Computed values

Formula	Symmetry	Case	Method	Remark	E$_f$ [eV per atom]	experiment
MoW$_3$O$_{12}$	P4/mmm, #123	-	LAK	doubtful: it includes the strain energy of another functional's geometry	-2.29	-
NaSnFe2F9	C2/c	-	PBE+U	-	-2.71	-
Zr2In3Al3	P-4m2	-	GGA-PBEsol	doubtful: it includes the strain energy of another functional's geometry	-0.30	-
titanium(IV) oxide	Pnma, #62	-	r²SCAN	doubtful: it includes the strain energy of another functional's geometry	-3.23	TiO2 (phase not stated): formation enthalpy = -939.7 kJ/mol, or -3.246 eV/atom (298.15 K)
CuAu-ordered GaInSb$_2$	-	-	PET-OMAD-S (machine-learned potential)	-	-0.09	-
β-trigermanium tetranitride	-	started as P63	GGA-PBE	doubtful: it includes the strain energy of another functional's geometry	-0.02	Ge3N4 (phase not stated): formation enthalpy = -67 kJ/mol, or -0.099 eV/atom (298 K)
Sr2RuNbO6	P4/mmm	-	LAK	doubtful: it includes the strain energy of another functional's geometry	-2.67	-
NiPt$_2$Fe	P4/mmm, #123	-	GGA-PBE	-	-0.21	-